Crystal & Space group & Functional & Average volume per atom [A^3/atom] \\
\hline
SrAgSn & P6$_{3}$/mmc & r²SCAN & 29 \\